Simulation summary

crystal  case  method  remark  quadrupole coupling C_Q of ¹¹⁵In [MHz]  field-gradient asymmetry η
a-InGaZnO4 cooled at a rate of 3 × 10¹² K/s  In atom (bonded to 5 O; 3.17 Å from the defect) at an O vacancy holding two H (charge 0; as two H on metals; the missing O was bonded to 1 In, 1 Ga and 1 Zn; nearest metals Zn at 2.1 Å, In at 2.1 Å, Zn at 2.7 Å, Ga at 3.0 Å and Ga at 3.1 Å)  r²SCAN  such values missed their lab check, which had only other elements; a learned potential made the glass  284  0.42